At the r²SCAN+rVV10 level, Na2UHf2Se6 (space group #12) shows a shortest Hf–Se bond length of 2.70 Å, a shortest U–Se bond length of 2.88 Å and a shortest Na–Se bond length of 2.90 Å.
At the r2SCAN level, CaYNi8C2 (space group #191) shows an ε2^inter(3 eV) of 12 and an ε2^inter(5 eV) of 7.6.
According to r2SCAN, Y3PdAl3Si2 (space group #189) has a wavelength of the dip in reflectivity of 500 nm and a R at the reflectance dip of 48 %.
At the r²SCAN+rVV10 level, Na2SnGeP2 (space group P3m1) shows an EFG Vzz (Sn) of -17.0 ×10²¹ V/m², a Sn quadrupolar asymmetry parameter ηQ of 0.00, an EFG Vzz (Ge) of -10.7 ×10²¹ V/m², a Ge quadrupolar asymmetry parameter ηQ of 0.00, a magnitude of the Ge quadrupole coupling constant of 50.6 MHz and a Ge NQR frequency ν_NQR (highest line) of 8.43 MHz.
According to r2SCAN, Mg2Pd3Ag (space group #123) has a K0 of 115 GPa.
According to r2SCAN, NbFeAl2 (space group P4/mmm) has a resistivity–mean free path product along the worst axis of 24.7 ×10⁻¹⁶ Ω m².
At the r²SCAN+rVV10 level, KSe2I4 (space group #1) shows a hull distance of 52 meV/atom, a cohesive energy per atom of 2.18 eV atom⁻¹, a volumetric mass density of 4.16 g/cc and a spin-orbit-corrected formation energy per atom of -0.439 eV atom⁻¹.
At the r2SCAN level, Sr3Au4Zn2In2 (space group #164) shows an atomic volume of 25.9 A^3/atom.